Simulation summary

compound; system; theory; remark; ferroelectric displacement of the metal ions along armchair at s = 0.29 Å [Å]; ferroelectric displacement of the metal ions along armchair at s = 0.59 Å [Å]; ferroelectric displacement of the metal ions along armchair at s = 0.96 Å [Å]; ferroelectric displacement of the metal ions along armchair at s = 1.65 Å [Å]; ferroelectric displacement of the metal ions along armchair at s = 2.25 Å [Å]
an SnS-type monolayer of SiS; uniform polarization reversal at fixed lattice, s is the path length over all atoms; r2SCAN+rVV10; not checked against measurements; 0.73; 0.58; 0.34; 0.01; 0.00